With PBEsol, we obtain for Fe3Co2Pd (space group P4/mmm) a second-order elastic constant C13 of 179.5 GPa, a second-order elastic constant C33 of 281.8 GPa, a second-order elastic constant C44 of 125.3 GPa, a maximum spin magnetic moment on a single atom of 2.856 Bohr magnetons, a Poisson's ratio (Hill) of 0.307 and a longitudinal acoustic velocity (polycrystalline average) of 5.961 km/s.
With PBEsol, we obtain for Fe2PdB2 (space group P4/mbm) a second-order elastic constant C13 of 191.2 GPa, a second-order elastic constant C33 of 297.8 GPa, a second-order elastic constant C44 of 151.9 GPa, a maximum spin magnetic moment on a single atom of 1.796 Bohr magnetons, a Poisson's ratio (Hill) of 0.330 and a longitudinal acoustic velocity (polycrystalline average) of 6.557 km/s.
With rVV10, we obtain for Li2RuBr6 (space group P-31m) a second-order elastic constant C13 of 8.58 GPa, a second-order elastic constant C33 of 30.81 GPa, a second-order elastic constant C44 of 4.50 GPa, a maximum spin magnetic moment on a single atom of 1.313 Bohr magnetons and a Poisson's ratio (Hill) of 0.303.
Calculations on Ca4BiTe2I (space group I4/mmm) with PBEsol yield a second-order elastic constant C13 of 12.26 GPa, a second-order elastic constant C33 of 69.70 GPa, a second-order elastic constant C44 of 15.47 GPa, a Poisson's ratio (Hill) of 0.243, a longitudinal acoustic velocity (polycrystalline average) of 3.633 km/s and an isotropic aggregate V_S of 2.118 km/s.
Calculations on ordered Mg0.25Hg0.25Zn0.5Te (space group P3m1) with PBEsol yield a second-order elastic constant C13 of 27.55 GPa, a second-order elastic constant C33 of 82.02 GPa, a second-order elastic constant C44 of 13.41 GPa, a Poisson's ratio (Hill) of 0.331, a longitudinal acoustic velocity (polycrystalline average) of 3.343 km/s and an isotropic aggregate V_S of 1.680 km/s.
Calculations on RbAgPtF6 (space group P312) with PBEsol yield a second-order elastic constant C13 of 15.13 GPa, a second-order elastic constant C33 of 19.23 GPa, a second-order elastic constant C44 of 9.71 GPa and a Poisson's ratio (Hill) of 0.350.
Calculations on Co4Pt5Ni (space group P4/mmm) with PBEsol yield a second-order elastic constant C13 of 188.6 GPa, a second-order elastic constant C33 of 351.2 GPa, a second-order elastic constant C44 of 150.2 GPa, a maximum spin magnetic moment on a single atom of 1.902 Bohr magnetons, a Poisson's ratio (Hill) of 0.288 and a longitudinal acoustic velocity (polycrystalline average) of 5.071 km/s.
With PBEsol, we obtain for Co2Pt3Cu (space group P4/mmm) a second-order elastic constant C13 of 190.1 GPa, a second-order elastic constant C33 of 317.6 GPa, a second-order elastic constant C44 of 130.3 GPa, a maximum spin magnetic moment on a single atom of 1.919 Bohr magnetons, a Poisson's ratio (Hill) of 0.306 and a longitudinal acoustic velocity (polycrystalline average) of 4.880 km/s.
With PBEsol, we obtain for ZrAgAl (space group I4mm) a second-order elastic constant C13 of 93.02 GPa, a second-order elastic constant C33 of 163.4 GPa, a second-order elastic constant C44 of 81.75 GPa, a Poisson's ratio (Hill) of 0.294, a longitudinal acoustic velocity (polycrystalline average) of 5.186 km/s and an isotropic aggregate V_S of 2.801 km/s.
With PBEsol, we obtain for Mn2Bi3 (space group R-3c) a second-order elastic constant C13 of 35.29 GPa, a second-order elastic constant C33 of 77.57 GPa, a second-order elastic constant C44 of 37.67 GPa, a maximum spin magnetic moment on a single atom of 3.163 Bohr magnetons, a Poisson's ratio (Hill) of 0.279 and a longitudinal acoustic velocity (polycrystalline average) of 2.771 km/s.
Calculations on BaPbCl4 (space group P4/mmm) with PBEsol yield a second-order elastic constant C13 of 25.29 GPa, a second-order elastic constant C33 of 66.21 GPa, a second-order elastic constant C44 of 8.05 GPa, a Poisson's ratio (Hill) of 0.356, a longitudinal acoustic velocity (polycrystalline average) of 3.470 km/s and an isotropic aggregate V_S of 1.642 km/s.
With rVV10, we obtain for Ag2WSe4 (space group I-42m) a second-order elastic constant C13 of 15.29 GPa, a second-order elastic constant C33 of 26.51 GPa, a second-order elastic constant C44 of 12.55 GPa and a Poisson's ratio (Hill) of 0.272.
Calculations on Mn5Te6 (space group R-3) with r2SCAN (remark: doubtful: it relaxed to a cell whose proportions differ from the given one's by over 8%) yield a second-order elastic constant C13 of 37.52 GPa, a second-order elastic constant C33 of 71.20 GPa, a second-order elastic constant C44 of 13.85 GPa, a highest zone-center phonon frequency of the computed cell of 191.4 cm^-1, a maximum spin magnetic moment on a single atom of 4.507 Bohr magnetons and a Poisson's ratio (Hill) of 0.349.
With PBEsol, we obtain for Ti2CoGa (space group P4/mmm) a second-order elastic constant C13 of 125.2 GPa, a second-order elastic constant C33 of 193.5 GPa, a second-order elastic constant C44 of 51.49 GPa, a Poisson's ratio (Hill) of 0.345, a longitudinal acoustic velocity (polycrystalline average) of 5.739 km/s and an isotropic aggregate V_S of 2.795 km/s.
With HSE06, we obtain for CaMnFeSi2 (space group I-4m2) (remark: doubtful: the cell isn't fully relaxed) a second-order elastic constant C13 of 43.04 GPa, a second-order elastic constant C33 of 151.7 GPa, a second-order elastic constant C44 of 57.71 GPa, a maximum spin magnetic moment on a single atom of 4.004 Bohr magnetons and a Poisson's ratio (Hill) of 0.207.
Calculations on SrLa2 (space group I4/mmm) with PBEsol yield a second-order elastic constant C13 of 15.29 GPa, a second-order elastic constant C33 of 37.48 GPa, a second-order elastic constant C44 of 16.44 GPa, a Poisson's ratio (Hill) of 0.242, a longitudinal acoustic velocity (polycrystalline average) of 2.719 km/s and an isotropic aggregate V_S of 1.586 km/s.
With PBEsol, we obtain for MnAlSi (space group P4/nmm) a second-order elastic constant C13 of 92.89 GPa, a second-order elastic constant C33 of 305.4 GPa, a second-order elastic constant C44 of 62.59 GPa, a maximum spin magnetic moment on a single atom of 1.591 Bohr magnetons, a Poisson's ratio (Hill) of 0.298 and a longitudinal acoustic velocity (polycrystalline average) of 7.417 km/s.
Calculations on Ga3Al4N7 (space group R-3m) with PBEsol yield a second-order elastic constant C13 of 75.09 GPa, a second-order elastic constant C33 of 601.9 GPa, a second-order elastic constant C44 of 155.0 GPa and a Poisson's ratio (Hill) of 0.203.
Calculations on CsLiMgS2 (space group I-4m2) with PBEsol yield a second-order elastic constant C13 of 15.66 GPa, a second-order elastic constant C33 of 41.27 GPa, a second-order elastic constant C44 of 13.26 GPa, a Poisson's ratio (Hill) of 0.237, a longitudinal acoustic velocity (polycrystalline average) of 4.060 km/s and an isotropic aggregate V_S of 2.385 km/s.
With PBEsol, we obtain for Pt2PdNi6 (space group P42/mnm) a second-order elastic constant C13 of 192.9 GPa, a second-order elastic constant C33 of 322.5 GPa, a second-order elastic constant C44 of 130.4 GPa, a maximum spin magnetic moment on a single atom of 0.746 Bohr magnetons, a Poisson's ratio (Hill) of 0.321 and a longitudinal acoustic velocity (polycrystalline average) of 5.275 km/s.
With PBEsol, we obtain for Rb2NaRhBr6 (space group P-3m1) a second-order elastic constant C13 of 2.07 GPa, a second-order elastic constant C33 of 16.54 GPa, a second-order elastic constant C44 of 2.93 GPa, a Poisson's ratio (Hill) of 0.254, a longitudinal acoustic velocity (polycrystalline average) of 2.041 km/s and an isotropic aggregate V_S of 1.172 km/s.
Calculations on BaNiCu2 (space group R3m) with PBEsol yield a second-order elastic constant C13 of 21.56 GPa, a second-order elastic constant C33 of 104.6 GPa, a second-order elastic constant C44 of 8.58 GPa and a Poisson's ratio (Hill) of 0.330.
With r2SCAN, we obtain for CoPt4 (space group R-3m) a second-order elastic constant C13 of 171.8 GPa, a second-order elastic constant C33 of 360.8 GPa, a second-order elastic constant C44 of 41.77 GPa, a maximum spin magnetic moment on a single atom of 2.188 Bohr magnetons, a Poisson's ratio (Hill) of 0.363 and a longitudinal acoustic velocity (polycrystalline average) of 4.307 km/s.
With SG4, we obtain for Cu2CdO4 (space group I4_1/a) a second-order elastic constant C13 of 109.0 GPa, a second-order elastic constant C33 of 311.6 GPa, a second-order elastic constant C44 of 54.80 GPa and a Poisson's ratio (Hill) of 0.340.
With PBEsol, we obtain for PdGaAl (space group I4mm) a second-order elastic constant C13 of 92.66 GPa, a second-order elastic constant C33 of 253.7 GPa, a second-order elastic constant C44 of 85.62 GPa and a Poisson's ratio (Hill) of 0.370.
With r2SCAN, we obtain for Fe13CoIr2 (space group P4/mmm) a second-order elastic constant C13 of 156.1 GPa, a second-order elastic constant C33 of 296.6 GPa, a second-order elastic constant C44 of 119.1 GPa, a maximum spin magnetic moment on a single atom of 2.951 Bohr magnetons, a mixing energy relative to Fe13Ir3 and Fe13Co3 in the P4/mmm structure of 1.190 meV atom⁻¹ and a Poisson's ratio (Hill) of 0.302.
With PBEsol, we obtain for BaVNiAs2 (space group I-4m2) a second-order elastic constant C13 of 54.07 GPa, a second-order elastic constant C33 of 93.59 GPa, a second-order elastic constant C44 of 40.32 GPa, a maximum spin magnetic moment on a single atom of 1.060 Bohr magnetons, a Poisson's ratio (Hill) of 0.276 and a longitudinal acoustic velocity (polycrystalline average) of 4.372 km/s.
Calculations on VMnGa (space group I4mm) with r2SCAN yield a second-order elastic constant C13 of 141.0 GPa, a second-order elastic constant C33 of 278.9 GPa, a second-order elastic constant C44 of 106.7 GPa, a Poisson's ratio (Hill) of 0.284, a longitudinal acoustic velocity (polycrystalline average) of 6.529 km/s and an isotropic aggregate V_S of 3.587 km/s.
With PBEsol, we obtain for CaAu2Al (space group R-3m) a second-order elastic constant C13 of 39.69 GPa, a second-order elastic constant C33 of 54.21 GPa, a second-order elastic constant C44 of 23.42 GPa, a Poisson's ratio (Hill) of 0.298, a longitudinal acoustic velocity (polycrystalline average) of 3.300 km/s and an isotropic aggregate V_S of 1.770 km/s.
With PBEsol, we obtain for NbVRu2 (space group P4/mmm) a second-order elastic constant C13 of 207.3 GPa, a second-order elastic constant C33 of 367.1 GPa, a second-order elastic constant C44 of 81.58 GPa, a Poisson's ratio (Hill) of 0.352, a longitudinal acoustic velocity (polycrystalline average) of 6.124 km/s and an isotropic aggregate V_S of 2.927 km/s.
With PBEsol, we obtain for lithium niobate-type MgTiO3 a second-order elastic constant C13 of 97.77 GPa, a second-order elastic constant C33 of 265.2 GPa, a second-order elastic constant C44 of 73.32 GPa and a Poisson's ratio (Hill) of 0.289.
With PBEsol, we obtain for Cs2PbF2Cl2 (space group I4/mmm) a second-order elastic constant C13 of 8.73 GPa, a second-order elastic constant C33 of 35.15 GPa, a second-order elastic constant C44 of 5.17 GPa, a Poisson's ratio (Hill) of 0.303, a longitudinal acoustic velocity (polycrystalline average) of 2.851 km/s and an isotropic aggregate V_S of 1.514 km/s.